HSE06+D3 gives CH5NO2 (space group Pc) (at 1 GPa) a longest center-to-vertex distance in the C coordination polyhedron of 1.103 Å and a volume strain ε_V of -5.045 %.

HSE06+D3 gives C20H14N4 (space group P-1) (at 6 GPa) a longest center-to-vertex distance in the C coordination polyhedron of 1.427 Å and a volume strain ε_V of -21.91 %.

HSE06+D3 predicts that C12H12N2Te2 (space group P-1) (at 1 GPa) has a longest center-to-vertex distance in the C coordination polyhedron of 1.490 Å and a volume strain ε_V of -7.995 %.

r2SCAN+D3(BJ) gives C8H6N2S6 (space group P21/c) (at 1 GPa) a longest center-to-vertex distance in the C coordination polyhedron of 1.446 Å and a volume strain ε_V of -6.598 %.

r2SCAN+D3(BJ) gives C14H10N4O4 (space group P-1) a longest center-to-vertex distance in the C coordination polyhedron of 1.425 Å.

HSE06+D3 gives C2Cl4N3P (space group Cmcm) (-1.5% biaxial strain in the (010) plane) a longest center-to-vertex distance in the C coordination polyhedron of 1.331 Å and a lattice strain perpendicular to the (010) planes of 0.955 %.

r2SCAN+D3(BJ) predicts that C4N5Se3 (space group P-1) has a longest center-to-vertex distance in the C coordination polyhedron of 1.464 Å.

HSE06+D3 gives C4H8N2O2Se (space group P-1) a longest center-to-vertex distance in the C coordination polyhedron of 1.394 Å.

r2SCAN+D3(BJ) predicts that C8H9NSe (space group P-1) has a longest center-to-vertex distance in the C coordination polyhedron of 1.497 Å.

r²SCAN predicts that Ti10B5CSi4 (space group Pm) (-0.5% uniaxial strain along [100]) has a longest center-to-vertex distance in the C coordination polyhedron of 2.216 Å and a strain averaged over the two transverse directions of 0.155 %.

HSE06+D3 predicts that C4H5N3O2 (space group P1) has a longest center-to-vertex distance in the C coordination polyhedron of 1.412 Å.

r2SCAN+D3(BJ) predicts that C8H8N2O2 (space group C2/c) (at 4.5 GPa) has a longest center-to-vertex distance in the C coordination polyhedron of 1.443 Å and a volume strain ε_V of -15.88 %.

r2SCAN+D3(BJ) predicts that C3Se8 (space group P-1) (at 0.5 GPa) has a longest center-to-vertex distance in the C coordination polyhedron of 1.864 Å and a volume strain ε_V of -3.196 %.

r²SCAN predicts that Nb2Ta2Ti2C3 (space group C2/m) (+0.75% uniaxial strain along [100]) has a longest center-to-vertex distance in the C coordination polyhedron of 2.206 Å and a strain averaged over the two transverse directions of -0.295 %.

r²SCAN predicts that Si2CGe (space group Cmm2) (+3% uniaxial strain along [001]) has a longest center-to-vertex distance in the C coordination polyhedron of 2.074 Å and a strain averaged over the two transverse directions of -0.715 %.

HSE06+D3 predicts that C20H14S2 (space group P21/c) (at 1 GPa) has a longest center-to-vertex distance in the C coordination polyhedron of 1.482 Å and a volume strain ε_V of -7.101 %.

HSE06+D3 gives C12H4F4Cl2Se2 (space group P-1) a longest center-to-vertex distance in the C coordination polyhedron of 1.393 Å.

r2SCAN+D3(BJ) predicts that C8O4Se2 (space group Pnnm) (at 1 GPa) has a longest center-to-vertex distance in the C coordination polyhedron of 1.495 Å and a volume strain ε_V of -5.952 %.

rVV10 gives C32H30O8S2 (space group P-1) a longest center-to-vertex distance in the C coordination polyhedron of 1.499 Å.

HSE06+D3 predicts that CBr2Se4 (space group Pna21) (-1.5% uniaxial strain along [010]) has a longest center-to-vertex distance in the C coordination polyhedron of 1.849 Å and a strain averaged over the two transverse directions of 0.358 %.

r²SCAN predicts that Ti3HfC4 (space group Cmmm) (-1% biaxial strain in the (001) plane) has a longest center-to-vertex distance in the C coordination polyhedron of 2.241 Å and a lattice strain perpendicular to the (001) planes of 0.528 %.

HSE06+D3 predicts that CH3Cl (space group Cmc21) (at 6 GPa) has a longest center-to-vertex distance in the C coordination polyhedron of 1.083 Å and a volume strain ε_V of -27.15 %.

HSE06+D3 gives C8H12N4 (space group P-1) (+1.2% uniaxial strain along [001]) a longest center-to-vertex distance in the C coordination polyhedron of 1.529 Å.

r2SCAN+rVV10 predicts that Si2C3 (space group Imm2) (at 2 GPa) has a longest center-to-vertex distance in the C coordination polyhedron of 1.790 Å and a volume strain ε_V of -2.363 %.

HSE06+D3 predicts that C12H14N4O2 (space group P21/c) (at 1.5 GPa) has a longest center-to-vertex distance in the C coordination polyhedron of 1.446 Å and a volume strain ε_V of -7.887 %.

r²SCAN predicts that Mo4Ta2C3 (space group C2/m) (-2.4% biaxial strain in the (001) plane) has a longest center-to-vertex distance in the C coordination polyhedron of 2.152 Å and a lattice strain perpendicular to the (001) planes of 1.969 %.

rVV10 predicts that C6H9N3S2 (space group P21) (+3% biaxial strain in the (001) plane) has a longest center-to-vertex distance in the C coordination polyhedron of 1.695 Å and a lattice strain perpendicular to the (001) planes of -0.332 %.

r2SCAN+D3(BJ) predicts that C22H14N2 (space group P21/c) (at 3 GPa) has a longest center-to-vertex distance in the C coordination polyhedron of 1.440 Å and a volume strain ε_V of -11.91 %.

r²SCAN predicts that WNbTi2C3 (space group Cm) (-1.2% biaxial strain in the (001) plane) has a longest center-to-vertex distance in the C coordination polyhedron of 2.216 Å and a lattice strain perpendicular to the (001) planes of 0.742 %.

r2SCAN+D3(BJ) predicts that C16H10ZnN4O2 (space group P-1) (at 1 GPa) has a longest center-to-vertex distance in the C coordination polyhedron of 1.436 Å and a volume strain ε_V of -5.333 %.

HSE06+D3 predicts that C6H4ClNO2 (space group P-1) (at 4.5 GPa) has a longest center-to-vertex distance in the C coordination polyhedron of 1.463 Å and a volume strain ε_V of -17.70 %.

HSE06+D3 gives C14H24Si2 (space group C2/m) (at 1.5 GPa) a longest center-to-vertex distance in the C coordination polyhedron of 1.216 Å and a volume strain ε_V of -10.23 %.